Compound; Symmetry; Theory; Remark; Formation energy [eV per atom]
intermetallic YbZn₁₁; No. 141; GGA-PBEsol; -; -0.19
intermetallic Ta₄W₅; No. 139; PET-OMat-S (machine-learned potential); -; -0.07
SbNSe; No. 14; rev-vdW-DF2; -; -0.05
ordered Hf₁.₅Zr₀.₅CrMn₃; No. 160; SevenNet-0 (machine-learned potential); -; -0.24
intermetallic Ta₂Ti₃WMo₁₀; No. 47; rev-vdW-DF2; doubtful: it includes the strain energy of another functional's geometry; -0.13
potassium yttrium chloride K₃YCl₆; No. 148; WC; -; -2.18
W2Co3Ni3; R32; SevenNet-0 (machine-learned potential); -; -0.07
yttrium neptunium hydride YNp₃H₈; No. 221; MACE-MPA-0 (machine-learned potential); -; -0.33
Hf3Zr2CN4; I4mm; GGA-PBEsol; -; -1.72
sodium scandium fluoride Na₃ScF₆; No. 14; GGA-PBEsol; -; -3.26
LaFeCoB2; I-4m2; GGA-PBEsol; -; -0.47
MgCdHf2Ti2O10; Cm; r²SCAN; -; -3.24